Calculated properties

1. monoclinic MgAuBiTe3 (P21/m), (1 0 0) face, 8.4 Å thick: DFT-PBEsol E_surf 0.2 J/m²
2. NbRh (Pmma), (100) surface, 20.4 Å film: DFT-HSE06 theoretical band gap 0.0 eV [observed: bulk NbRh (L1_0, P4/mmm): band gap 0 eV (a metal, no gap)]